Computed values

B2GP-PLYP-D3(BJ)//ωB97X-D3(BJ) run on gaseous Ru(PhEt)(chd), name: (1,3-cyclohexadiene)(ethylbenzene)ruthenium (remark: not checked against measurements) finished: vertical ionization energy = 7.03 eV, adiabatic ionization energy = 6.43 eV
TASK on r2SCAN+rVV10 geometries run on hexagonal 2H-MoS₂ (P63/mmc) with S sites 1% occupied by As (3.7×10²⁰ dopants/cm³), layered bulk crystal, periodic neutral dopants, pristine r2SCAN+rVV10 cell, no SOC (remark: not checked against measurements) finished: dopant scattering potential for holes (rms matrix element times cell volume, between states 0.46 Å⁻¹ apart and 0.31 eV from the band edge) = 93 eV Å³
RPBE//r2SCAN+rVV10 run on hydroxylated monoclinic HfO₂(001), with 7.6 bridging OH per nm², after replacing 0.9 OH per nm² by Cl, A = 1.05 nm² per surface cell finished: shift of the vacuum level from the unmodified surface (against the potential deep in the slab) = 0.34 eV
transition-state theory on ωB97M-V//r2SCAN+rVV10 run on amorphous WO₃ with 4.1 × 10¹⁴ OH/cm² (model of W native oxide), reaction O-H* + MoO2Cl2 → O-MoO2Cl* + HCl at a full inhibitor layer of ethanol (bound by EtOH + OH* → C2H5O* + H2O; 3.4 per nm²), less one molecule per cell,, supercell area 1.46 nm², p_gas = 10 Pa (remark: not checked against measurements; from a constrained structure, not a true saddle; one patch of a glass that a learned potential made; with estimated vibrations) finished: Arrhenius activation energy of the reaction from the adsorbed state (400 °C) = 1.01 eV, log10 of the rate constant of the reaction from the adsorbed state in s⁻¹ (400 °C) = 5.7, log10 of the reverse rate constant in s⁻¹ (400 °C) = 8.2, log10 of the reaction probability per collision (400 °C) = -6.5